{"compound": "Ba3ZnON2", "space_group": "P4/mmm", "method": "DFT (r2SCAN)", "heat of formation [eV per atom]": -1.2}